Computed values

HfTiAl (space group P63/mmc, no. 194)
functional: r2SCAN
bulk elastic modulus: 119 GPa

SrAlGe (space group P-6m2, no. 187)
functional: r2SCAN
bulk elastic modulus: 52 GPa

ZnInAsTe (space group R3m)
functional: r2SCAN+rVV10
bulk elastic modulus: 56 GPa

CaV3O6 (space group P21/c, no. 14)
functional: r2SCAN+U
bulk elastic modulus: 171 GPa

AgZnInTe3 (space group Cm)
functional: r2SCAN
bulk elastic modulus: 44 GPa

Hf2NbMn8Al (space group P3m1, no. 156)
functional: r2SCAN
bulk elastic modulus: 87 GPa

KAgZrTe3 (space group Cmcm, no. 63)
functional: r2SCAN
bulk elastic modulus: 27 GPa

AuCu3-type UIr3
functional: r2SCAN
bulk elastic modulus: 274 GPa

CdHfO3 (cadmium hafnate) (space group Pnma, no. 62)
functional: r2SCAN
bulk elastic modulus: 189 GPa

Ag2InAlSe4 (space group I-4)
functional: r2SCAN
bulk elastic modulus: 54 GPa

stannite Cu2HgSnTe4
functional: r2SCAN+rVV10
bulk elastic modulus: 52 GPa

CuMgInTe3 (space group Cm, no. 8)
functional: r2SCAN+rVV10
bulk elastic modulus: 46 GPa